Calculated properties

Q: What does hybrid DFT (HSE06) give for the (110) face of cubic MgZrPdZn (F-43m) (film thickness 4.6 Å)?
A: The computed band gap is 0.0 eV.

Q: What does DFT (r2SCAN) give for a slab cut parallel to the (110) plane of Ti4IrCu (ca. 8 Å thick, outermost copper exchanged for gold)?
A: The computed band gap is 0.0 eV.

Task: estimate the optPBE-vdW result for the (11-20) face of rhombohedral Mg4RhAu2Ag (R-3m) (film thickness 11.3 Å).
Answer: computed band gap 0.0 eV

Q: What does DFT (r2SCAN) give for the (101) face of tetragonal Ag2In2Sn (P4/mbm) (film thickness 6.1 Å)?
A: The computed band gap is 0.0 eV.

Q: What does rev-vdW-DF2 give for Rh3In2S2 (R-3m)?
A: The computed band gap is 0.0 eV.

Q: What does TASK give for the (11-20) face of rhombohedral AlBAs2 (R3m) (film thickness 9.2 Å)?
A: The computed band gap is 1.1 eV.

Task: estimate the hybrid DFT (HSE06) result for LaTlSSe (R3m).
Answer: computed band gap 2.5 eV

Q: What does HISS give for the (100) face of orthorhombic TaPd3 (Pmmn) (film thickness 6.8 Å)?
A: The computed band gap is 0.0 eV.

Task: estimate the hybrid DFT (HSE06) result for a slab cut parallel to the (0001) plane of Mg3YCu3 (thickness t ≈ 9 Å (ordered-cell indices), Li substitution at the outermost Mg sites).
Answer: computed band gap 0.0 eV

Q: What does DFT (r2SCAN) give for the (0001) face of rhombohedral Au6CuSn12 (R-3) (film thickness 7.6 Å)?
A: The computed band gap is 0.0 eV.

Q: What does DFT (LDA) give for monoclinic ordered CdS0.2Se0.8 (Cm)?
A: The computed band gap is 0.3 eV.

Q: What does N12 give for tetragonal Mg5Pt3 (I4/mcm)?
A: The computed band gap is 0.0 eV.

Task: estimate the hybrid DFT (HSE06) result for the (010) face of monoclinic Sc6PAs5 (C2/m) (film thickness 17.1 Å).
Answer: computed band gap 0.0 eV

Q: What does hybrid DFT (HSE06) give for the (10-10) face of trigonal MgIn6Sn2 (P-3m1) (film thickness 9.0 Å)?
A: The computed band gap is 0.0 eV.

Q: What does hybrid DFT (HSE06) give for the (10-10) face of hexagonal ScAl2 (P63/mmc) (film thickness 4.6 Å)?
A: The computed band gap is 0.0 eV.
Measurements on bulk ScAl2 (C15 (Cu2Mg type), Fd-3m) find a band gap of 0 eV (a metal, no gap).

Q: What does DFT-PBEsol give for the (11-20) face of rhombohedral Sr2NiGe (R3m) (film thickness 4.2 Å)?
A: The computed band gap is 0.0 eV.